Calculated properties

CHOH* dissociation to COH* + H* at the (10-15) surface of ruthenium; rev-vdW-DF2 (remark: not checked against measurements); reaction energy (each species adsorbed separately) -0.55 eV
CuAl2 (I4/mcm), F trapped at a vacancy of Cu, F next to 2 Al, including the vacancy's formation, F taken from F2 gas, removed Cu referred to the pure element; RPBE on rescaled r²SCAN geometries (remark: not checked against measurements; a site further from the vacancy may bind it more); solution energy (without zero-point energy) -1.58 eV; solution energy (with zero-point energy from r2SCAN) -1.55 eV
ZnInGaO4 (R3m), La on In's site, ordered model, neutral, 1e20 defects/cm³, 300 K, relaxation-time approximation; r²SCAN + T-matrix and Boltzmann transport (remark: this method missed its lab check; the real, disordered material conducts heat much less well); phonon frequency (below which 50% of the heat is carried) 1.7 THz; phonon mean free path (below which 50% of the heat is carried) 210 nm
pair of neutral Sc and Nb atoms in vacuum, lowest-lying state found, unrestricted orbitals; scalar-relativistic CCSD(T) (remark: unlike r2SCAN's); net number of unpaired spins (0.4 Å apart) 2; net number of unpaired spins (0.45 Å apart) 0.00; net number of unpaired spins (1.2 Å apart) 2; net number of unpaired spins (1.3 Å apart) 2; net number of unpaired spins (1.4 Å apart) 2; net number of unpaired spins (1.5 Å apart) 2
gaseous Al(tBu)3, from the crystal with space group P21/c, 8 formula units per primitive cell, an ordered model of a disordered crystal; rev-vdW-DF2; dipole moment 0.14 D; mean Al-C bond length 2.017 Å
a-In–Ga–Zn–O with cation ratio In:Ga:Zn = 3:1:1, In atom (bonded to 4 O; to 5 O without the defect; 3.46 Å from the defect) at interstitial H (charge -1; as a hydroxyl; nearest metals In at 2.7 Å, In at 2.7 Å, In at 3.0 Å, In at 3.3 Å and In at 3.5 Å); LAK on r²SCAN geometries (remark: such values missed their lab check, which had only other elements; a learned potential made the glass; it may ionize in a larger cell; metals trap two of the electrons, and in HSE06 such forms are almost never as stable as charge +1); quadrupole coupling C_Q of ¹¹⁵In -221 MHz
α-Al$_{2}$O$_{3}$ (R-3c), missing Al atom ($\mathrm{v_{Al}}$), spin-polarized, total moment 1 μB at charge state -2 and 0 μB at charge state -3; DD-r²SCAN; mass-weighted displacement ΔQ between the charge states (-2/-3) 1.62 amu^½ Å; largest displacement of an atom between the charge states (-2/-3) 0.19 Å
the gas-phase dissociation MoCp2H2 → MoCpH2 + Cp; PBE0-D3(BJ)//ωB97X-D3(BJ) (remark: not checked against measurements); bond dissociation energy at 0 K 4.88 eV
breaking of the Si-C bond in a cluster model of SiC or SiCO, SiF$_{3}$-CH(SiH$_{3}$)$_{2}$, through acid hydrolysis with H$_{3}$O⁺ in water, with 3 extra explicit water molecules and 1 M etchant, via an associative route; ωB97M-V/SMD//B3LYP-D4 (remark: this method missed its lab check; probably too high, as the hydronium must stay beside the bond); Gibbs energy barrier at 25 °C (largest rise from the reactants or any minimum reached first) 187.0 kJ/mol; log10 of the Eyring rate per bond in s⁻¹ (25 °C, 1 mol/L of etchant) -20.0; log10 of the second-order Eyring rate constant per bond in L mol⁻¹ s⁻¹ (25 °C, dilute limit) -20.0
CHCHCHCHCCHC* on Ni(111); rev-vdW-DF2; net Bader charge on the adsorbate -1.10 e; work function change on adsorption (one adsorbate per 0.85 nm²) -1.05 eV; highest harmonic wavenumber of the adsorbate 3053 cm-1
bilayer of α-In2Se3 (fourfold side down) on α-In2Se3 (fourfold side up) midway between AcBbA BcCaB and AcBbA CaAbC stacking, P$_{⊥}$ = 0.5 GPa, sites bottom → top, anions uppercase; DFT-LDA (remark: not checked against measurements; a layer's own planes slip at some shifts, so it may keep its form only by symmetry); energy (enthalpy) relative to AcBbA BcCaB stacking 28.01 meV per unit cell; interlayer spacing between the facing atomic planes 2.958 Å
the gas-phase dissociative ionization e⁻ + CrOBr3 → CrBr3⁺ + O + 2 e⁻; B2GP-PLYP-D3(BJ)//ωB97X-D3(BJ) (remark: not checked against measurements; spin-contaminated; a ground state's spin is unsure); thermochemical threshold energy at 0 K 14.14 eV
CH2N adsorbed on Al-terminated RuAl(100); rev-vdW-DF2; shortest bond from adsorbate N to surface Al 2.00 Å; C-H bond length within the adsorbate 1.10 Å; C-N bond length within the adsorbate 1.28 Å
the gas-phase dissociation Ni(NH2)2 → Ni(NH2) + NH2; r²SCAN-D4//ωB97X-D3(BJ) (remark: not checked against measurements); bond dissociation energy at 0 K 3.42 eV
dissociative electron capture by gaseous Si(GeH$_{3}$)F$_{3}$ to give Si(GeH$_{3}$)F$_{2}$⁻ and atomic fluorine; r²SCAN-D4//ωB97X-D3(BJ) (remark: not checked against measurements); thermochemical threshold energy at 0 K 4.70 eV
amorphous SiO2, one H2O molecule, at one cell's bottleneck, in a ring of 11 Si and 11 O atoms, centred 2.18 Å from the nearest atom of the undisturbed glass, closest contact H to O 1.71 Å, at the transition state; r²SCAN+rVV10 (remark: a learned potential made the glass; a lower path may be missing; the top is approximate, as no saddle converged); Bader charge of the molecule -0.02 e; longest bond length in the molecule 0.965 Å; largest displacement of an atom of the glass 0.35 Å; strain energy of the glass 0.31 eV
TiBr$_{4}$(ads) → TiBr$_{3}$(ads) + Br(ads) on C54-TiSi$_{2}$(131) (Si/Ti termination, a < b < c); optB88-vdW//rev-vdW-DF2 (remark: this method puts whole depositions too far uphill); reaction energy (each species adsorbed separately) -0.96 eV
Mg solute atom at a CSL interface of Cu(111) and Ti(0001), one solute per 0.66 nm² of interface, lattice-matched at 4:3 surface cells with a 30° twist, mismatch strain of -0.6% and -0.6% taken up by Ti; RPBE (remark: not checked against measurements; an idealized interface, with no sites tried inside the Ti); segregation energy from a substitutional site in bulk Cu (negative if bound) (most stable site) -0.05 eV
oxidation of the Ge–H bond in the germanium cluster model GeH(GeH$_{3}$)$_{2}$-H by HO$_{2}$⁻ in water, single-step oxidation in 1 M etchant, 4 extra water molecules treated explicitly; ωB97M-V/C-PCM//B3LYP-D4 (remark: this method missed its lab check; the change with temperature is unreliable; B3LYP-D4 and ωB97M-V disagree, so the saddle may be misplaced; probably too high, as this functional overestimates saddles with a long O-O bond; ωB97M-V's barriers for Ge and SiGe are far above those from measured etch rates); log10 of the Eyring rate per bond in s⁻¹ (80 °C, 1 mol/L of etchant) -9.7
gas-phase dissociative ionization e⁻ + RhCp(CO)(OH2) → Rh(CO)(OH2)⁺ + Cp + 2 e⁻; B2GP-PLYP-D3(BJ)//ωB97X-D3(BJ) (remark: not checked against measurements; a ground state's spin is unsure); thermochemical threshold energy at 0 K 10.30 eV
(2×2) phase of fcc-site O on Ir(111) at 1/4 ML coverage, O atom (in OH; bonded to H, and to 2 Ir of the surface; donating an H bond to O) of reacted H2O2 (split into 2 × OH (on Ir)), surface coverage 0.98 nm⁻²; RPBE ΔSCF on r²SCAN+rVV10 geometries (remark: other products may be lower); core-level O 1s binding energy (from the Fermi level, calibrated to one measured line) 530.22 eV
gaseous BClBr2⁺, doublet, cation of: dibromochloroborane; ωB97X-D3(BJ); zero-point energy 0.175 eV
amorphous In-Ga-Zn oxide (In:Ga:Zn = 2:1:2), 13 non-hydroxyl O atoms (those within 4 Å of the defect) at interstitial H (charge +1; as a hydroxyl; nearest metals Ga at 2.3 Å, Zn at 2.4 Å, Ga at 2.5 Å, Ga at 2.9 Å and In at 3.3 Å); r2SCAN meta-GGA (remark: not checked against measurements; a learned potential made the glass; includes a lasting rearrangement of the glass; without the cell's charged background, about 0.2 eV higher per unit of positive charge); mean initial-state O 1s binding-energy shift (relative to the same atoms without the defect) 0.03 eV
TiN(001)/amorphous HfO$_{2}$/TiN(001) with an excess of 5.2 O atoms nm⁻², added B atom (bonded to 3 O at 1.36 to 1.42 Å; 2.4 Å into the amorphous HfO2 from the electrode's outer plane) at interstitial B (2.4 Å into the amorphous HfO2 from the electrode's outer plane) in a stack; LAK ΔSCF on r²SCAN geometries (remark: atoms' shifts narrowly missed their lab check; one small model of the interface; the stack has a lower, rebuilt form; includes a wider rearrangement of the stack; the oxide's binding energies are probably too high); core-level B 1s binding energy (from the Fermi level, calibrated to one measured line) 192.26 eV
hexagonal Ag$_{5}$Ba (P6/mmm), J ⟂ [0001] within the (11-20) surface plane, single crystal, Fuchs-Sondheimer-type diffuse surfaces with p = 0; r²SCAN + a Boltzmann size-effect model (remark: not checked against measurements; its bulk resistivity comes from a calculation that missed its lab check); thin-film resistivity at 295 K (5 nm thick) 63.2 μΩ cm; thin-film resistivity at 295 K (10 nm thick) 49.8 μΩ cm; thin-film resistivity at 295 K (20 nm thick) 43.3 μΩ cm
single Rh atom on free-standing ML 1H-MoSe$_{2}$ with a pair of nearest-neighbour vacant Se columns; RPBE on r²SCAN+rVV10 geometries (remark: the same calculation in r2SCAN+rVV10 missed its lab check); binding energy (at its deepest site, against the free atom, positive if bound) 4.52 eV; energy relative to the free atom (at the transition state for passing through) -4.16 eV; energy relative to an adatom on the pristine sheet (at its deepest site) -2.41 eV; energy relative to an adatom on the pristine sheet (at the transition state for passing through) -2.05 eV
ZrO$_{2}$ with the monoclinic P21/c structure, Al acceptors on 6.25% of the cation sublattice, O-site vacancies (1.56%) providing charge compensation, ε$_{xx}$ = ε$_{yy}$ = -1% referred to the polar phase's (001) plane, this phase's own lowest-energy orientation, one SQS realization, Zr$_{30}$Al$_{2}$O$_{63}$; DFT (PBEsol) (remark: not checked against measurements); energy relative to the polar Pca21 film -34.3 meV per formula unit
amorphous In-Ga-Zn oxide (In:Ga:Zn = 1:3:6), O atom (bonded to 1 Ga and 3 Zn at 1.87 to 2.13 Å), defect-free, quenched sample 4; LAK on r²SCAN geometries (remark: such values missed their lab check; a learned potential made the glass); quadrupole coupling C_Q of ¹⁷O -0.60 MHz
Ge (Fd-3m), P on Ge's site at the Lomer edge dislocation, Burgers vector 1/2⟨110⟩, line along ⟨110⟩, glide plane (001), core structure: 5/7 ring, one defect per 16.1 Å of line; HSE06 on r²SCAN geometries (remark: the same calculation in r2SCAN missed its lab check in Si; an electronic state is unsure; the crystal between the cell's cores is strongly sheared); binding energy to the dislocation (positive if they attract, Fermi level 0.05 eV above the valence band) 0.80 eV; binding energy to the dislocation (positive if they attract, Fermi level 0.14 eV above the valence band) 0.80 eV
e + IrH$_{2}$F → F + IrH$_{2}$+ + 2e (dissociative ionization, gas phase); r²SCAN-D4//ωB97X-D3(BJ) (remark: not checked against measurements); thermochemical threshold energy at 0 K 12.98 eV
SiH$_{2}$OH* dissociation to SiHOH* + H* at the (321) surface of molybdenum; harmonic transition-state theory on optB88-vdW//rev-vdW-DF2 (remark: the same calculation in rev-vdW-DF2 missed its lab check on barriers); log10 of the forward rate constant in s⁻¹ (200 °C) 12.7; log10 of the forward rate constant in s⁻¹ (300 °C) 12.8; log10 of the forward rate constant in s⁻¹ (400 °C) 12.9; log10 of the backward rate constant in s⁻¹ (300 °C, per site at unit coverages) 8.9
HF$_{2}$⁻-mediated Si–Ge bond scission in the SiGe model cluster SiH$_{2}$(OH)-Ge(SiH$_{3}$)$_{3}$ in water, with 3 extra explicit water molecules and 1 M etchant, via an associative route; ωB97M-V/SMD//B3LYP-D4 (remark: this method missed its lab check; no saddle was found, so a constrained structure stands in for it); Gibbs energy of the first transition state relative to the separated reactants (Si-F forms, 25 °C) 62.1 kJ/mol